Relaxed structures from a DFT study of a free-standing 0.66 nm thick (112) film of NbP (I41md); 6 atomic layers, unlike faces with the top one Nb-terminated, with 3.4 F atoms/nm² adsorbed in an ordered layer on the top face

They can include metastable forms, forms that only their symmetry keeps from distorting, and reference structures, such as a clean host or a free molecule. Many lattices were held, and may come from another functional.

A film (1 F, 6 Nb and 6 P atoms), relaxed in PBEsol:
13
Lattice="4.7377 0 0 0 6.2069 0 0 0 19.7" pbc="T T F"
P 2.221 0.881 7.423
P 0.947 3.985 7.448
Nb 4.549 1.786 7.877
Nb 3.345 4.886 7.897
P 4.555 0.009 9.585
P 3.387 3.111 9.607
Nb 2.202 0.889 9.984
Nb 0.993 3.994 10.022
P 0.931 2.157 11.788
P 2.257 5.292 11.887
Nb 4.603 6.139 11.983
Nb 3.294 3.017 12.166
F 3.39 2.468 14.007

A film (1 F, 6 Nb and 6 P atoms), relaxed in PBEsol:
13
Lattice="4.7377 0 0 0 6.2069 0 0 0 19.7" pbc="T T F"
P 2.244 0.984 7.35
P 0.969 4.088 7.38
Nb 4.571 1.89 7.803
Nb 3.366 4.988 7.824
P 4.581 0.115 9.508
P 3.413 3.217 9.535
Nb 2.228 0.994 9.91
Nb 1.016 4.096 9.954
P 0.969 2.255 11.733
P 2.285 5.401 11.807
Nb 4.631 0.031 11.904
Nb 3.331 3.132 12.098
F 3.465 2.767 13.977

A film (1 F, 6 Nb and 6 P atoms), relaxed in PBEsol:
13
Lattice="4.7377 0 0 0 6.2069 0 0 0 19.7" pbc="T T F"
P 2.439 0.942 7.475
P 1.181 4.041 7.469
Nb 0.037 1.847 7.945
Nb 3.586 4.947 7.932
P 0.017 0.069 9.658
P 3.592 3.179 9.661
Nb 2.391 0.969 10.026
Nb 1.212 4.052 10.027
P 2.408 5.402 11.821
P 1.237 2.242 11.961
Nb 3.64 3.258 12.101
Nb 0.052 6.192 12.117
F 4.616 4.576 13.51

A film (1 F, 6 Nb and 6 P atoms), relaxed in r2SCAN:
13
Lattice="4.7377 0 0 0 6.2069 0 0 0 19.7" pbc="T T F"
P 2.458 0.933 7.436
P 1.16 4.038 7.425
Nb 0.039 1.845 7.93
Nb 3.584 4.944 7.913
P 0.018 0.065 9.655
P 3.594 3.175 9.66
Nb 2.39 0.968 10.02
Nb 1.215 4.052 10.016
P 2.4 5.405 11.836
P 1.251 2.243 12.006
Nb 3.65 3.259 12.118
Nb 0.048 6.2 12.133
F 4.6 4.588 13.553

A film (1 F, 6 Nb and 6 P atoms, net moment 0.7 μB), relaxed in r2SCAN:
13
Lattice="4.7377 0 0 0 6.2069 0 0 0 19.7" pbc="T T F"
P 2.463 0.935 7.428
P 1.16 4.041 7.426
Nb 0.044 1.841 7.927
Nb 3.58 4.941 7.917
P 0.015 0.062 9.659
P 3.598 3.169 9.663
Nb 2.385 0.966 10.017
Nb 1.218 4.049 10.017
P 2.396 5.406 11.845
P 1.255 2.245 12.009
Nb 0.047 0.004 12.132
Nb 3.645 3.257 12.116
F 4.602 4.594 13.544
